We ran r2SCAN+U on Rb2RaU2O7 in I4/mmm, No. 139 and found that its atomic volume is 18.5 A^3/atom.
We ran r2SCAN+U on RbFeMo2O8 (rubidium iron molybdate) in P-3, No. 147 and found that its 4p orbital population per Rb atom (occupied states) is 6.0, its band center ε_4p − E_VBM of occupied Rb states is -8.06 eV, its 3d orbital population per Fe atom (occupied states) is 5.5, its band center ε_3d − E_VBM of occupied Fe states is -5.38 eV, its 4d orbital population per Mo atom (occupied states) is 3.4 and its band center ε_4d − E_VBM of occupied Mo states is -3.43 eV.